Q: What does GGA-PBEsol give for the (11-20) face of Ca-Y-Pt-Sn compound CaYPt4Sn2 (space group No. 187) (4.5 Å film)?
A: The surface energy is 1.2 J m⁻².

Task: estimate the r2SCAN meta-GGA result for a neutral Te(Se) center in a sheet of ordered Zr0.5Ti0.5SeTe (36-atom cell, from the pure elements).
Answer: formation energy 0.8 eV